First-principles data

| Formula | Symmetry | Case | Theory | Remark | Surface energy σ [J m-2] |
|---|---|---|---|---|---|
| W2Co3Ge(10-12) | P63/mmc | no spin | DFT-PBEsol | - | 3.01 |
| VRe4B3 | I4/mcm | (112) surface | DFT (r2SCAN) | - | 2.74 |
| MgHfIr2(110) | Fm-3m | - | DFT (r2SCAN) | - | 2.32 |
| CoRu(100) | Pmma | - | RPBE | - | 2.10 |
| Mg6Pd5HfBr36 | P321 | (01-12) surface | DFT (r2SCAN) | perhaps lowered by a distortion | 0.16 |
| Ti6TaRu7(13-41) | R-3 | - | DFT (r2SCAN) | - | 3.05 |
| ScZr2TaPbC3(0001) | P63mc | - | DFT (r2SCAN) | - | 1.43 |
| Th4Ge3 | I-43d | (110) surface | DFT (r2SCAN) | - | 1.33 |
| Ca8As2S5(100) | I4/mmm | - | DFT (r2SCAN) | - | 0.93 |
| SrCaSiO4 (strontium calcium orthosilicate) | Pnma | (010) surface plane | DFT (r2SCAN) | - | 1.16 |
| BaMg2AlSb3(001) | C2/m | - | r2SCAN+rVV10 | - | 0.54 |
| ordered Ge0.75Si0.25(01-12) | P3m1 | - | DFT (r2SCAN) | may be polar | 1.29 |
| ScNi4Ge2(101) | P42/mnm | no spin | DFT (r2SCAN) | - | 1.85 |
| NdNi4In(110) | F-43m | no spin | DFT (r2SCAN) | - | 1.46 |
| NaCrF6(011) | Pnma | - | r2SCAN+U+rVV10 | - | 0.27 |
| ordered W1.5Mo1.5Al(01-11) | R32 | - | DFT (r2SCAN) | - | 3.30 |
| Sn2SiSe4(100) | P212121 | - | r2SCAN+rVV10 | - | 0.22 |
| GeF2 (germanium(II) fluoride) | P212121 | (110) surface plane | r2SCAN+rVV10 | - | 0.28 |
| Er3NiRhSi4 | P-6 | (0001) surface, no spin | r2SCAN+rVV10 | - | 2.02 |
| GeAs2Se4 | R-3m | (0001) surface | r2SCAN+rVV10 | - | 0.17 |
| Tm2Ru3Ge5(011) | Ibam | - | DFT (r2SCAN) | - | 1.43 |
| Sr5Pt2Zn5(001) | C2/m | - | DFT (r2SCAN) | - | 0.62 |
| Al7As5S3(110) | Pmc21 | - | r2SCAN+rVV10 | - | 0.75 |
| Li2Ca6NiCu3As6(11-23) | P-62m | no spin | r2SCAN+rVV10 | - | 1.15 |